According to r2SCANh, lead hafnium titanium oxide (Pb4Hf3TiO12) in Pm has a calculated band gap in the presence of spin-orbit coupling of 3.67 eV, a crystallographic density Dx of 9.60 g/cm³ and a decomposition energy ΔEd (compound minus competing phases) of 24 meV/atom. According to phonons at Γ and the response to a field (r2SCAN), K3Cd2SbO6 in C2/m (temperature: 300, bands: hse06, carriers: electrons, doping: 19) has a relative permittivity εr (static, AMSET input) of 10.1 and an effective polar-optical-phonon (POP) energy of 50 meV. According to Boltzmann equation in the hybrid HSE06, CuHg2BSe4 in I-4 (temperature: 300) has a mean phonon thermal conductivity at 300 K from Boltzmann transport with the HSE06 hybrid functional of 0.835 W/mK, a lowest directional lattice thermal conductivity at 300 K from the Boltzmann transport equation with HSE06 of 0.83 W/mK, a κL anisotropy (max/min) at 300 K from the HSE06 phonon BTE of 1.01, a HSE06-BTE average phonon linewidth normalized by frequency at 300 K of 3.98 % and a ratio of coherences' conductivity κC to total lattice thermal conductivity at 300 K (Boltzmann equation, HSE06) of 11.10 %. At the r2SCAN+U level, double perovskite La2MgMnO6 shows a calculated Eg (direct) of 2.96 eV and a calculated band gap in the presence of spin-orbit coupling of 2.94 eV. At the AMSET without the carriers' screening of phonons (r2SCAN's bands fitted to HSE06's, with spin-orbit coupling) level, MgBeSe2 in I-42d shows an AMSET electron drift mobility at T = 900 K of 22 cm²/(V s), a peak n-type thermoelectric power factor S²σ at 900 K from AMSET of 10.2 μW/(cm K²), a thermoelectric power from AMSET for 10¹⁹ electrons/cm³ at 900 K of -325 μV/K, a ZT at optimal n-type doping (T = 900 K, assumed κL) of 0.40, a μe (AMSET, 900 K, second-best axis) of 23 cm²/(V s) and an electron POP scattering rate at 900 K (undoped crystal) of 194.1 per ps. At the DFT-r2SCAN level, a (10-10)-oriented Mn6Si2B surface in P-62m shows a γ_surf of 2.10 J m⁻². At the DFT-r2SCAN level, cadmium zinc sulfide (CdZn2S3) in Cc shows an electron-phonon coupling strength calculated with r2SCAN at a hole concentration of 0.1 per atom of 0.18, an ω_log (r2SCAN, 0.1 holes/atom) of 13.6 meV, a r2SCAN-based critical temperature for superconductivity in anisotropic theory under p-type doping of 0.1 holes per atom of 0.0 K and a superconducting Tc at 0.1 holes/atom (r2SCAN) of 0.0 K. According to DFT-HSE06, silver mercury gallium sulfide (AgHg2GaS4) in Pmn21 has a calculated Eg (direct) of 1.28 eV, a crystallographic density Dx of 6.15 g/cm³ and a decomposition energy ΔEd (compound minus competing phases) of 1 meV/atom.